## Mo(cyclo[CCHCHCHCH])Cp adsorbed on Mo(321)
rev-vdW-DF2 results
d_min(Mo_ads-Mo_surf): 2.61 angstrom
minimum bond length from adsorbed-species carbon to surface molybdenum: 2.32 angstrom
r_max(Mo–C), adsorbate-internal bonds: 2.39 angstrom
longest C-C bond length in the adsorbate: 1.46 angstrom